At the r²SCAN + a Boltzmann size-effect model level, the yttrium palladium silicide YPd₂Si₂ (space group I4/mmm) (averaged over orientations, single crystal with fully diffuse surfaces) (remark: not checked against measurements; its bulk resistivity comes from a calculation that missed its lab check) shows a square-wire resistivity at 295 K and 5 nm linewidth of 42.1 μΩ cm, a square-wire resistivity at 295 K and 10 nm linewidth of 29.2 μΩ cm, a square-wire resistivity at 295 K and 20 nm linewidth of 22.7 μΩ cm and a square-wire resistivity at 295 K and 50 nm linewidth of 18.9 μΩ cm.
At the PBEsol + a Boltzmann size-effect model level, the Nb-Rh compound NbRh (space group Pmma) ((101) top surface, current in that plane and perpendicular to [010], single crystal with fully diffuse surfaces) (remark: not checked against measurements; its bulk resistivity comes from a calculation that missed its lab check; the lattice has imaginary phonons at 295 K in one or more functionals) shows a square-wire resistivity at 295 K and 5 nm linewidth of 68.5 μΩ cm, a square-wire resistivity at 295 K and 10 nm linewidth of 57.1 μΩ cm and a square-wire resistivity at 295 K and 20 nm linewidth of 51.6 μΩ cm.
At the r²SCAN + a Boltzmann size-effect model level, the Li-Pd compound LiPd (space group P-6m2) ((10-10) top surface, current in that plane and perpendicular to [-12-10], single crystal with fully diffuse surfaces) (remark: not checked against measurements; its bulk resistivity comes from a calculation that missed its lab check) shows a square-wire resistivity at 295 K and 5 nm linewidth of 95.8 μΩ cm, a square-wire resistivity at 295 K and 10 nm linewidth of 51.6 μΩ cm and a square-wire resistivity at 295 K and 20 nm linewidth of 29.4 μΩ cm.
At the r²SCAN + a Boltzmann size-effect model level, Pd5AgP (space group P4/mmm) ((110) top surface, current in that plane and perpendicular to [1-10], single crystal with fully diffuse surfaces) (remark: not checked against measurements; its bulk resistivity comes from a calculation that missed its lab check) shows a square-wire resistivity at 295 K and 5 nm linewidth of 37.5 μΩ cm, a square-wire resistivity at 295 K and 10 nm linewidth of 24.4 μΩ cm and a square-wire resistivity at 295 K and 20 nm linewidth of 17.5 μΩ cm.
At the r²SCAN + a Boltzmann size-effect model level, beta-ZrSi ((100) top surface, current in that plane and perpendicular to [001], single crystal with fully diffuse surfaces) (remark: not checked against measurements; its bulk resistivity comes from a calculation that missed its lab check) shows a square-wire resistivity at 295 K and 5 nm linewidth of 46.3 μΩ cm, a square-wire resistivity at 295 K and 10 nm linewidth of 30.7 μΩ cm and a square-wire resistivity at 295 K and 20 nm linewidth of 22.5 μΩ cm.
At the RPBE + a Boltzmann size-effect model level, cubic YSn₃ (averaged over orientations, single crystal with fully diffuse surfaces) (remark: not checked against measurements; its bulk resistivity comes from a calculation that missed its lab check; the phonons aren't converged) shows a square-wire resistivity at 295 K and 5 nm linewidth of 44.6 μΩ cm, a square-wire resistivity at 295 K and 10 nm linewidth of 34.9 μΩ cm, a square-wire resistivity at 295 K and 20 nm linewidth of 30.3 μΩ cm and a square-wire resistivity at 295 K and 50 nm linewidth of 27.7 μΩ cm.
At the r²SCAN + a Boltzmann size-effect model level, the yttrium nickel silicide YNi₄Si (space group Cmmm) ((001) top surface, current in that plane and perpendicular to [110], single crystal with fully diffuse surfaces, with the a axis shorter than b) (remark: not checked against measurements; its bulk resistivity comes from a calculation that missed its lab check) shows a square-wire resistivity at 295 K and 5 nm linewidth of 45.0 μΩ cm, a square-wire resistivity at 295 K and 10 nm linewidth of 30.8 μΩ cm and a square-wire resistivity at 295 K and 20 nm linewidth of 23.6 μΩ cm.
According to r²SCAN + a Boltzmann size-effect model, NiAs-type PtBi (space group P6₃/mmc) (averaged over orientations, single crystal with fully diffuse surfaces) (remark: not checked against measurements; its bulk resistivity comes from a calculation that missed its lab check) has a square-wire resistivity at 295 K and 5 nm linewidth of 31.8 μΩ cm, a square-wire resistivity at 295 K and 10 nm linewidth of 21.5 μΩ cm, a square-wire resistivity at 295 K and 20 nm linewidth of 16.4 μΩ cm and a square-wire resistivity at 295 K and 50 nm linewidth of 13.4 μΩ cm.
According to r²SCAN + a Boltzmann size-effect model, tetragonal YC2 (space group I4/mmm) ((110) top surface, current along [1-11], single crystal with fully diffuse surfaces) (remark: not checked against measurements; its bulk resistivity comes from a calculation that missed its lab check) has a square-wire resistivity at 295 K and 5 nm linewidth of 31.6 μΩ cm, a square-wire resistivity at 295 K and 10 nm linewidth of 22.1 μΩ cm and a square-wire resistivity at 295 K and 20 nm linewidth of 17.4 μΩ cm.
At the r²SCAN + a Boltzmann size-effect model level, the yttrium gold silicide YAu₂Si₂ (space group I4/mmm) ((101) top surface, current along [010], single crystal with fully diffuse surfaces) (remark: not checked against measurements; its bulk resistivity comes from a calculation that missed its lab check) shows a square-wire resistivity at 295 K and 5 nm linewidth of 53.6 μΩ cm, a square-wire resistivity at 295 K and 10 nm linewidth of 35.7 μΩ cm and a square-wire resistivity at 295 K and 20 nm linewidth of 26.7 μΩ cm.
According to r²SCAN + a Boltzmann size-effect model, Heusler ScCu₂In (space group Fm-3m) ((111) top surface, current in that plane and perpendicular to [10-1], single crystal with fully diffuse surfaces) (remark: not checked against measurements; its bulk resistivity comes from a calculation that missed its lab check) has a square-wire resistivity at 295 K and 5 nm linewidth of 41.3 μΩ cm, a square-wire resistivity at 295 K and 10 nm linewidth of 27.5 μΩ cm and a square-wire resistivity at 295 K and 20 nm linewidth of 20.5 μΩ cm.
At the r²SCAN + a Boltzmann size-effect model level, the Ca-Ag compound CaAg (space group Cmcm) ((011) top surface, current in that plane and perpendicular to [100], single crystal with fully diffuse surfaces) (remark: not checked against measurements; its bulk resistivity comes from a calculation that missed its lab check) shows a square-wire resistivity at 295 K and 5 nm linewidth of 42.3 μΩ cm, a square-wire resistivity at 295 K and 10 nm linewidth of 27.5 μΩ cm and a square-wire resistivity at 295 K and 20 nm linewidth of 19.9 μΩ cm.
At the r²SCAN + a Boltzmann size-effect model level, the calcium silver germanide CaAg₂Ge₂ (space group I4/mmm) ((001) top surface, current along [100], single crystal with fully diffuse surfaces) (remark: not checked against measurements; its bulk resistivity comes from a calculation that missed its lab check) shows a square-wire resistivity at 295 K and 5 nm linewidth of 50.5 μΩ cm, a square-wire resistivity at 295 K and 10 nm linewidth of 31.9 μΩ cm and a square-wire resistivity at 295 K and 20 nm linewidth of 22.5 μΩ cm.
According to r²SCAN + a Boltzmann size-effect model, the calcium nickel silicide CaNi₂Si (space group P6₃/mmc) ((10-11) top surface, current in that plane and perpendicular to [-12-10], single crystal with fully diffuse surfaces) (remark: not checked against measurements; its bulk resistivity comes from a calculation that missed its lab check) has a square-wire resistivity at 295 K and 5 nm linewidth of 142 μΩ cm, a square-wire resistivity at 295 K and 10 nm linewidth of 87.1 μΩ cm and a square-wire resistivity at 295 K and 20 nm linewidth of 60.1 μΩ cm.
At the r²SCAN + a Boltzmann size-effect model level, the yttrium cobalt silicide YCo₂Si₂ (space group I4/mmm) ((101) top surface, current in that plane and perpendicular to [010], single crystal with fully diffuse surfaces) (remark: not checked against measurements; its bulk resistivity comes from a calculation that missed its lab check) shows a square-wire resistivity at 295 K and 5 nm linewidth of 28.5 μΩ cm, a square-wire resistivity at 295 K and 10 nm linewidth of 18.6 μΩ cm and a square-wire resistivity at 295 K and 20 nm linewidth of 13.7 μΩ cm.
At the PBEsol + a Boltzmann size-effect model level, RhBe (space group Pm-3m) (averaged over orientations, single crystal with fully diffuse surfaces) (remark: not checked against measurements; its bulk resistivity comes from a calculation that missed its lab check) shows a square-wire resistivity at 295 K and 5 nm linewidth of 16.4 μΩ cm, a square-wire resistivity at 295 K and 10 nm linewidth of 11.1 μΩ cm, a square-wire resistivity at 295 K and 20 nm linewidth of 8.40 μΩ cm and a square-wire resistivity at 295 K and 50 nm linewidth of 6.86 μΩ cm.
According to r²SCAN + spin-orbit coupling + a Boltzmann size-effect model, B2 RuGa (space group Pm-3m) (averaged over orientations, single crystal with fully diffuse surfaces) (remark: not checked against measurements; its bulk resistivity comes from a calculation that missed its lab check) has a square-wire resistivity at 295 K and 5 nm linewidth of 22.5 μΩ cm, a square-wire resistivity at 295 K and 10 nm linewidth of 16.3 μΩ cm, a square-wire resistivity at 295 K and 20 nm linewidth of 13.3 μΩ cm and a square-wire resistivity at 295 K and 50 nm linewidth of 11.6 μΩ cm.
According to r²SCAN + spin-orbit coupling + a Boltzmann size-effect model, RhTe (space group P63/mmc) (averaged over orientations, single crystal with fully diffuse surfaces) (remark: not checked against measurements; its bulk resistivity comes from a calculation that missed its lab check) has a square-wire resistivity at 295 K and 5 nm linewidth of 50.9 μΩ cm, a square-wire resistivity at 295 K and 10 nm linewidth of 39.0 μΩ cm, a square-wire resistivity at 295 K and 20 nm linewidth of 33.3 μΩ cm and a square-wire resistivity at 295 K and 50 nm linewidth of 30.1 μΩ cm.
According to RPBE + a Boltzmann size-effect model, the magnesium aluminum silicide MgAlSi (space group Pnma) (averaged over orientations, single crystal with fully diffuse surfaces) (remark: not checked against measurements; its bulk resistivity comes from a calculation that missed its lab check) has a square-wire resistivity at 295 K and 5 nm linewidth of 56.7 μΩ cm, a square-wire resistivity at 295 K and 10 nm linewidth of 36.8 μΩ cm, a square-wire resistivity at 295 K and 20 nm linewidth of 26.7 μΩ cm and a square-wire resistivity at 295 K and 50 nm linewidth of 20.7 μΩ cm.
According to r²SCAN + a Boltzmann size-effect model, CrB-type NbB ((010) top surface, current in that plane and perpendicular to [001], single crystal with fully diffuse surfaces) (remark: not checked against measurements; its bulk resistivity comes from a calculation that missed its lab check) has a square-wire resistivity at 295 K and 5 nm linewidth of 61.0 μΩ cm, a square-wire resistivity at 295 K and 10 nm linewidth of 36.6 μΩ cm and a square-wire resistivity at 295 K and 20 nm linewidth of 24.2 μΩ cm.
At the RPBE + a Boltzmann size-effect model level, cubic TaC (averaged over orientations, single crystal with fully diffuse surfaces) (remark: not checked against measurements; its bulk resistivity comes from a calculation that missed its lab check; the phonons aren't converged) shows a square-wire resistivity at 295 K and 5 nm linewidth of 32.3 μΩ cm, a square-wire resistivity at 295 K and 10 nm linewidth of 24.9 μΩ cm, a square-wire resistivity at 295 K and 20 nm linewidth of 21.4 μΩ cm and a square-wire resistivity at 295 K and 50 nm linewidth of 19.5 μΩ cm.
At the r²SCAN + a Boltzmann size-effect model level, the Y-Pd compound YPd (space group Cmcm) ((111) top surface, current in that plane and perpendicular to [1-10], single crystal with fully diffuse surfaces) (remark: not checked against measurements; its bulk resistivity comes from a calculation that missed its lab check) shows a square-wire resistivity at 295 K and 5 nm linewidth of 34.6 μΩ cm, a square-wire resistivity at 295 K and 10 nm linewidth of 23.8 μΩ cm and a square-wire resistivity at 295 K and 20 nm linewidth of 18.2 μΩ cm.
At the r²SCAN + a Boltzmann size-effect model level, LuPd2Si2 (space group I4/mmm) ((101) top surface, current in that plane and perpendicular to [010], single crystal with fully diffuse surfaces) (remark: not checked against measurements; its bulk resistivity comes from a calculation that missed its lab check) shows a square-wire resistivity at 295 K and 5 nm linewidth of 24.1 μΩ cm, a square-wire resistivity at 295 K and 10 nm linewidth of 17.6 μΩ cm and a square-wire resistivity at 295 K and 20 nm linewidth of 14.3 μΩ cm.
At the r²SCAN + spin-orbit coupling + a Boltzmann size-effect model level, 4H-Ag (space group P6₃/mmc) (averaged over orientations, single crystal with fully diffuse surfaces) (remark: not checked against measurements) shows a square-wire resistivity at 295 K and 5 nm linewidth of 18.5 μΩ cm, a square-wire resistivity at 295 K and 10 nm linewidth of 10.3 μΩ cm, a square-wire resistivity at 295 K and 20 nm linewidth of 6.14 μΩ cm and a square-wire resistivity at 295 K and 50 nm linewidth of 3.57 μΩ cm.